DFT results

ordered Mg₀.₈Zn₀.₂Pd₃ [P4/mmm, no. 123]; r2SCAN; calculated energy band gap: 0.00 eV
HgBeTe₂ [P-4m2, no. 115]; r2SCAN+rVV10; calculated energy band gap: 0.75 eV
K5CoO2Te [P4/mmm]; HSE06; calculated energy band gap: 2.23 eV
Pd₈AgGa₂ [C2/m, no. 12]; r2SCAN; calculated energy band gap: 0.00 eV